compound & space group & experimental value & method & remark & formation enthalpy [eV atom⁻¹] \\
\hline
orthorhombic RuMo & Pmmn, no. 59 & - & PET-MAD-S 1.6 (machine-learned potential) & - & 0.11 \\
BAl3AsSb3 & R3m & - & r2SCAN+SOC & doubtful: it includes the strain energy of another functional's geometry & -0.07 \\
tetragonal Sc$_{2}$O$_{2}$ClBr & P4mm, no. 99 & - & MACE-MPA-0 (machine-learned potential) & - & -2.94 \\
tetragonal ZnAu$_{2}$Y$_{3}$ & P4/mmm, no. 123 & - & BLYP & - & -0.80 \\
rutile (titanium dioxide) & - & formation enthalpy = -944 kJ/mol (rutile, 298 K) & RPA@r2SCAN & - & -3.19 \\
ZrNb2Si6 & C222 & - & r²SCAN & - & -0.52 \\
Zn5S2Se2Te & Imm2 & - & AM05 & doubtful: it includes the strain energy of another functional's geometry & -0.62 \\
rhombohedral ordered Mg$_{0.5}$Cd$_{0.5}$Se & R3m, no. 160 & - & PET-OMAD-S+D3(BJ) (machine-learned potential) & - & -0.82 \\
tetragonal Al$_{4}$InSb$_{3}$As$_{2}$ & I$\bar{4}$m2, no. 119 & - & HSE06 & - & -0.35 \\
Hf2PtS4Se2 & P3m1 & - & LDA & doubtful: it includes the strain energy of another functional's geometry & -1.21 \\
tetragonal Cu$_{4}$Al$_{2}$Ca & I4/mmm, no. 139 & - & GGA-PBEsol & - & -0.23 \\
ZrTiPt2Cu2In2 & P-4m2 & - & HSE06 & - & -0.67 \\
CsZn4P2As & P4/mmm & - & r²SCAN & - & -0.40 \\
monoclinic GaInAuCa & C2/m, no. 12 & - & r²SCAN & - & -0.64 \\
monoclinic Rh$_{10}$ScZr & C2/m, no. 12 & - & r²SCAN & - & -0.43 \\
monoclinic Pb$_{2}$AgYS$_{4}$ & P2/m, no. 10 & - & GGA-PBEsol & - & -0.91 \\